{"compound": "otherwise H-terminated Si(110)", "system": "reaction SiH2Cl2(g) → SiH2Cl* + Cl* (dissociative adsorption) at two top atoms that face each other across a trough (bare Si and bare Si), 1.25 nm² cell", "method": "r2SCAN+rVV10", "product-state bond length of the newly formed Si–Si bond [angstrom]": 2.37, "length of the newly formed Cl-Si bond in the product [angstrom]": 2.10}